Formula; System; Functional; Remark; Result
pristine iridium (111) substrate; "C atom (in C2H4; bonded to 2 H and C, and to Ir of the surface; one of 2 alike) of the adsorbed product of the step Et* → CH2=CH2* + H* (earlier: Et is adsorbed alone), adsorption density 0.98 nm⁻²"; RPBE ΔSCF on r2SCAN+rVV10 geometries; "not checked against measurements; the product may have lower forms"; E_B(C 1s) + Φ(adsorbate-free surface) − E_B(C 1s, C bonded to 3 H and C in C2H6 gas) -2.29 eV
bare β-Si3N4(0001); "C atom (bonded to O and Mo; C-O 1.13 Å, C-Mo 2.14 Å) of intact adsorbed Mo(CO)6, coverage 0.67 per nm²"; PBEsol ΔSCF on r2SCAN+rVV10 geometries; "not checked against measurements; the surface is metastable, as it has a lower form; at best metastable, as a reacted form is lower; less sure, as electrons probably drifted into a level that the hole pulls down"; C 1s binding energy shift referenced to the C bonded to O and Mo in gas-phase hexacarbonylmolybdenum -0.26 eV